Relaxed structures from a DFT study of these cases:
- solid Cr(C11H12O)(CO)3 (C11H12O has SMILES C=C(C)C1Cc2ccccc2O1); molecular crystal
- gaseous Cr(C11H12O)(CO)3 (C11H12O has SMILES C=C(C)C1Cc2ccccc2O1)

They can include metastable forms, forms that only their symmetry keeps from distorting, and reference structures, such as a clean host or a free molecule. Many lattices were held, and may come from another functional.

The crystal (Cr(C11H12O)(CO)3), relaxed in rev-vdW-DF2 with the lattice free:
{"group": "P4_32_12", "cell": {"a": 8.295, "c": 36.723}, "sites": [["C", "8b", 0.0081, 0.7896, 0.0297], ["C", "8b", 0.0101, 0.187, 0.9502], ["C", "8b", 0.0131, 0.712, 0.4807], ["C", "8b", 0.0226, 0.217, 0.706], ["C", "8b", 0.0374, 0.2655, 0.3002], ["C", "8b", 0.0481, 0.9117, 0.055], ["C", "8b", 0.063, 0.5972, 0.8979], ["C", "8b", 0.073, 0.1374, 0.1416], ["C", "8b", 0.1067, 0.2895, 0.1625], ["C", "8b", 0.108, 0.7726, 0.9987], ["C", "8b", 0.134, 0.752, 0.5063], ["C", "8b", 0.1518, 0.262, 0.2016], ["C", "8b", 0.1767, 0.3151, 0.7917], ["C", "8b", 0.2048, 0.256, 0.6516], ["Cr", "8b", 0.2375, 0.2542, 0.7006], ["H", "8b", 0.0222, 0.9348, 0.6548], ["H", "8b", 0.0262, 0.0747, 0.5793], ["H", "8b", 0.0329, 0.1667, 0.1139], ["H", "8b", 0.0451, 0.3012, 0.7907], ["H", "8b", 0.0453, 0.3776, 0.4137], ["H", "8b", 0.047, 0.564, 0.8694], ["H", "8b", 0.0557, 0.1917, 0.2155], ["H", "8b", 0.0572, 0.398, 0.9838], ["H", "8b", 0.0594, 0.1808, 0.8601], ["H", "8b", 0.0968, 0.7067, 0.5633], ["H", "8b", 0.0972, 0.2867, 0.5339], ["H", "8b", 0.1002, 0.2199, 0.93], ["O", "8b", 0.0841, 0.6632, 0.9717], ["O", "8b", 0.104, 0.7174, 0.8002], ["O", "8b", 0.1158, 0.8101, 0.2093], ["O", "8b", 0.1795, 0.261, 0.6201]]}

A free molecule (14 C, 1 Cr, 12 H and 4 O atoms), relaxed in rev-vdW-DF2:
31
pbc="F F F"
H -0.914 -3.675 3.093
H 0.535 -2.621 2.571
H -2.987 -3.603 1.863
H -2.772 -3.229 0.131
H -3.347 -1.974 1.239
H -0.829 -1.742 -0.574
H -2.182 0.163 -0.104
H -1.769 0.148 1.636
H 3.337 2.548 -0.024
H 1.299 3.988 -0.032
H 3.154 0.046 0.271
H -0.979 2.937 0.135
O 0.721 -1.233 -2.9
O -1.059 2.545 -3.256
O 3.092 2.24 -3.418
C 0.843 -0.213 -2.336
C -0.246 2.085 -2.55
C 2.281 1.893 -2.649
O 0.734 -1.18 0.654
C -0.498 -2.929 2.414
C -1.235 -2.426 1.42
C -2.658 -2.832 1.154
C -0.711 -1.391 0.468
C -1.365 0.013 0.616
C 2.358 2.093 0.128
C 1.203 2.915 0.127
C 2.271 0.683 0.293
C -0.084 2.319 0.213
C 0.984 0.137 0.461
C -0.191 0.924 0.394
Cr 1.014 1.37 -1.434

A free molecule (14 C, 1 Cr, 12 H and 4 O atoms), relaxed in rev-vdW-DF2:
31
pbc="F F F"
H 0.774 -3.666 -3.143
H -0.672 -2.734 -2.416
H 2.996 -3.365 -2.256
H 3.012 -2.969 -0.515
H 3.292 -1.695 -1.712
H 1.078 -1.641 0.462
H 2.144 0.37 -0.244
H 1.468 0.262 -1.897
H -3.527 2.218 0.513
H -1.667 3.844 0.166
H -3.146 -0.265 0.234
H 0.65 3.009 -0.347
O 1.171 2.898 3.034
O -2.774 1.862 3.84
O 0.061 -1.149 2.969
C 0.36 2.276 2.46
C -2.043 1.644 2.952
C -0.322 -0.183 2.427
O -0.708 -1.266 -0.507
C 0.398 -2.941 -2.418
C 1.229 -2.343 -1.56
C 2.708 -2.61 -1.513
C 0.763 -1.333 -0.553
C 1.244 0.121 -0.824
C -2.544 1.853 0.216
C -1.492 2.779 0.015
C -2.345 0.452 0.063
C -0.181 2.306 -0.267
C -1.054 0.026 -0.299
C 0.034 0.923 -0.434
Cr -0.904 1.316 1.555

A free molecule (14 C, 1 Cr, 12 H and 4 O atoms), relaxed in rev-vdW-DF2:
31
pbc="F F F"
H -2.8 1.581 -3.669
H -2.394 -0.025 -2.809
H -1.493 3.562 -3.247
H 0.212 3.207 -2.851
H -0.917 3.657 -1.564
H 0.76 1.051 -1.611
H 0.265 2.12 0.457
H -1.494 1.858 0.278
H -0.368 -3.645 2.029
H -0.375 -1.829 3.739
H -0.426 -3.1 -0.439
H -0.319 0.58 3.013
O 3.007 -0.401 -0.969
O 3.088 0.216 3.179
O 3.049 -3.677 1.707
C 2.339 -0.756 -0.073
C 2.385 -0.37 2.447
C 2.363 -2.742 1.551
O -0.556 -0.517 -1.334
C -2.178 1.031 -2.961
C -1.178 1.642 -2.317
C -0.831 3.092 -2.508
C -0.302 0.933 -1.326
C -0.5 1.394 0.148
C -0.419 -2.604 1.708
C -0.429 -1.578 2.681
C -0.451 -2.313 0.313
C -0.389 -0.215 2.269
C -0.496 -0.958 -0.056
C -0.43 0.092 0.895
Cr 1.277 -1.285 1.319
